DFT results

crystal & case & method & net atoms-in-molecules (AIM) charge of the adsorbate [e] & adsorption-induced work function shift Δφ [eV] & wavenumber of the stiffest harmonic adsorbate mode [1/cm] \\
\hline
N₂ on the Ru(0001) surface at a 2,4-dimethylpentadienyl precoverage of 1.3 nm⁻² & 1.59 nm² cell, dmpd: 2,4-dimethylpentadienyl & rev-vdW-DF2 & -0.30 & 0.10 & 2089 \\
Mo((CH3)3CN)2(N(CH3)2)2 adsorbed on Mo(110) precovered with 14.3 Al per nm² & 1.75 nm² cell & rev-vdW-DF2 & -2.27 & -0.91 & 3078 \\